DFT results

Bi-doped Σ11 (332)[1-10] symmetric tilt grain boundary in bcc Mo, one impurity atom per 0.93 nm² by GGA-PBEsol (remark: only its sign in r2SCAN was checked against measurements) → change in ideal work of separation per segregant atom, Rice-Wang thermodynamic model, segregant remaining at its as-fractured site (negative if embrittling) -2.14 eV
O interstitial at the metastable configuration of the coincidence-lattice interface between Al-terminated θ-CuAl2(001) and N-terminated WC-type TaN(0001), one solute atom per 1.08 nm², with TaN strained 0.1% and -3.7% to fit a 3:15 surface-cell match at 15° rotation by r²SCAN (remark: this method missed its lab check; an idealized interface, with no sites tried inside the TaN; the clean interface may be only metastable; a lower structure may exist; the fracture surfaces are metastable; the host has moments that may be an artifact; the conductor would break within itself first) → Rice-Wang embrittlement energy per solute atom, signed negative for embrittlers and positive for cohesion enhancers, solute ending up on the CuAl2 fracture surface 0.24 eV, ΔW_sep/A, solute on the CuAl2 fracture surface 0.04 J/m2
P in place of Ni at the Pnma NiSi(010)–2L graphene coincidence interface, 1 solute per 1.13 nm², 4:21 surface-cell coincidence, twist 12.6°, graphene strain 2.4% and 1% by r2SCAN+rVV10 (remark: the same calculation in r2SCAN missed its lab check; an idealized interface, with no sites tried inside the graphene) → Rice-Wang embrittlement energy per solute atom, signed negative for embrittlers and positive for cohesion enhancers, solute ending up on the NiSi fracture surface -0.73 eV, ΔW_sep/A, solute on the NiSi fracture surface -0.10 J/m2
B at the Cu(111)/Ta2N(0001) coincidence interface (trigonal Ta2N, Ta-terminated), one solute atom per 0.72 nm², with Ta2N strained -1.2% and -1.2% to fit a 13:9 surface-cell match at 13.9° rotation by r²SCAN (remark: this method missed its lab check; an idealized interface, with no sites tried inside the Ta2N; the conductor would break within itself first) → Rice-Wang strengthening energy per solute atom (positive = strengthening, negative = embrittling), solute remaining on the Cu surface 1.22 eV, change in work of separation per unit area (solute on the Cu fracture surface) 0.27 J/m2
Ni segregated to the coincidence interface between Mo(110) and Si-terminated 3C-SiC(111), one solute atom per 0.84 nm², with SiC strained 2.3% and 0.2% to fit a 6:5 surface-cell match at 19.5° rotation by GGA-PBEsol (remark: the same calculation in r2SCAN missed its lab check; an idealized interface, with no sites tried inside the SiC; includes a transfer of charge that parted faces wouldn't have) → Rice-Wang embrittlement energy per solute atom, signed negative for embrittlers and positive for cohesion enhancers, solute ending up on the SiC fracture surface 0.07 eV
germanium impurity at the (11-21)[1-100] symmetric tilt boundary in hexagonal close-packed ruthenium, one impurity atom per 0.84 nm² by GGA-PBEsol (remark: only its sign in r2SCAN was checked against measurements) → Rice-Wang strengthening energy per solute atom (positive = strengthening, negative = embrittling), solute in its most stable site on either fracture surface -1.87 eV
Nb solute atom at the Σ3 (112) symmetric tilt grain boundary about [1-10] in fcc Rh, one impurity atom per 0.71 nm² by GGA-PBEsol (remark: only its sign in r2SCAN was checked against measurements) → change in ideal work of separation per segregant atom, Rice-Wang thermodynamic model, segregant remaining at its as-fractured site (negative if embrittling) 0.07 eV
interfacial Cl in the Ru(0001)/Ti(0001) coincidence cell, 1 solute per 1.01 nm², 16:13 surface unit cell match, twist angle 13.9°, Ti strain 2.2% and 2.2% by RPBE (remark: the same calculation in r2SCAN missed its lab check; an idealized interface, with no sites tried inside the Ti; a lower structure may exist; a lower, rearranged form isn't counted; the conductor would break within itself first) → Rice-Wang strengthening energy per solute atom (positive = strengthening, negative = embrittling), solute remaining on the Ru surface -4.39 eV
F at the coincidence interface of Ru(0001) with two sheets of graphene, one solute atom per 0.82 nm², matched at 13:16 surface cells, rotated by 13.9°, graphene strained by -1% and -1% by RPBE+D4 (remark: the same calculation in r2SCAN missed its lab check; an idealized interface, with no sites tried inside the graphene; its dispersion energy is unsure; its electronic state is unsure) → Rice–Wang ΔW_sep per solute atom (solute on the graphene fracture surface, < 0 if embrittling) 0.26 eV
W at the Cu/TaN coincidence phase boundary, (111) plane of Cu against the Ta-terminated (0001) plane of WC-type TaN, one solute atom per 0.66 nm², with TaN strained -0.6% and -0.6% to fit a 4:3 surface-cell match at 30° rotation by GGA-PBEsol (remark: the same calculation in r2SCAN missed its lab check; an idealized interface, with no sites tried inside the TaN; the conductor would break within itself first) → Rice-Wang strengthening energy per solute atom (positive = strengthening, negative = embrittling), solute remaining on the Cu surface 1.03 eV
Mo substituting for Si at the (101) twin boundary in MnP-type NiSi, one solute atom per 1.01 nm² by GGA-PBEsol (remark: not checked against measurements; the fracture surfaces are metastable; may depend strongly on the coverage) → Rice-Wang strengthening energy per solute atom (positive = strengthening, negative = embrittling), solute in its most stable site on either fracture surface 0.17 eV
Ni segregated to the coincidence interface between Cu(111) and C-terminated 3C-SiC(-1-1-1), one solute atom per 0.72 nm², with SiC strained -1.4% and -1.4% to fit a 13:9 surface-cell match at 13.9° rotation by r²SCAN (remark: this method missed its lab check; an idealized interface, with no sites tried inside the SiC; includes a transfer of charge that parted faces wouldn't have) → Rice-Wang embrittlement energy per solute atom, signed negative for embrittlers and positive for cohesion enhancers, solute ending up on the SiC fracture surface 0.09 eV, ΔW_sep/A, solute on the SiC fracture surface 0.02 J/m2